Simulation summary

compound	space group	case	method	result
D022 NbAl3	I4/mmm	-	rVV10	density of states N(E) averaged over approximately EF ± 0.4 eV 0.171 states/eV per atom
ZnIn2Se4	I41/amd	Ga-for-Zn substitution, site fraction 1/4	r²SCAN	substitution energy E_sub 0.84 eV